DFT results

Compound	Case	Method	Hirshfeld charge q(Ta) [e]	Minimum Hirshfeld charge on a single Cl atom [e]	Highest net charge on an individual chlorine atom from Hirshfeld population analysis [e]	Hirshfeld charge on the trimethylamine ligand [e]
gaseous TaCl5(NMe3)	name: pentachloro(trimethylamine)tantalum	ωB97X-D3(BJ)	0.57	-0.16	-0.11	0.20